DFT results

- H-terminated GaN(000-1), reaction SiH2Cl2(g) + H* → SiH2Cl* + HCl(g) (exchange with a surface group; the molecule's Cl atom bonds to the surface group's H atom, and the rest of the molecule stays on the surface) at a surface N atom, fractional H surface coverage 0.75, slab supercell with 1.05 nm² surface area per side: r2SCAN+rVV10 (remark: the saddle covers only part of the step) Bader charge of the reacting N atom at the transition state -1.53 e, Bader charge of the reacting H atom at the transition state 0.43 e, Bader charge of the reacting Si atom at the transition state 2.90 e, Bader charge of the reacting Cl atom at the transition state -0.77 e